Calculated properties

formula & symmetry & system & theory & VBM depth below vacuum [eV] \\
\hline
AgSSeY & R-3m & (10-11) face, thickness t = 11.2 Å & rev-vdW-DF2 & 5.40 \\
Sb2ScY & - & film with its surfaces parallel to the (001) planes, approximately 8 Å thick, {110} in cubic notation, with arsenic replacing the outermost antimony & HSE06 & 3.88 \\
Pb2SeTe & P2/m & (110) face, thickness t = 3.8 Å & HSE12 & 4.60 \\
Br6Ca2Hg & C2/m & 2D sheet, 4-layer-thick film & rVV10 & 7.18 \\